bare Ru(0001) surface, surface Ru atom (bonded to 9 Ru, and to C of the adsorbate; 0.1 Å above the adsorbate-free surface's top heavy atom) beside the adsorbed product of the step Me* → CH2* + H* (earlier: Me is adsorbed alone), coverage 0.99 per nm² by PBEsol ΔSCF on r2SCAN+rVV10 geometries (remark: the product may have lower forms) -> Ru 3d5/2 binding energy (referenced to the Fermi level, calibrated to one measured line) 279.77 eV, ruthenium 3d5/2 core-electron binding energy shift (ΔCEBE) from the same level in the substrate -0.22 eV
clean RuAl(110), surface Ru atom (bonded to 6 Al and 4 Ru, and to N of the adsorbate; 0.1 Å above the adsorbate-free surface's top heavy atom) beside reacted Sn(NMe2)4 (split into C6H18N3Sn (on Al and Ru) and C2H6N (on Al and Ru)), coverage 1.00 per nm² by PBEsol ΔSCF on r2SCAN+rVV10 geometries (remark: its lab check passed, but had no case like this; its calibration, in a metal, may not carry over; other products may be lower) -> Ru 3d5/2 binding energy (referenced to the Fermi level, calibrated to one measured line) 278.75 eV